DFT results

Ti2NbVGe8 [C222, #21]; r2SCAN; mean distance from Nb to its 10 nearest neighbours: 2.797 Å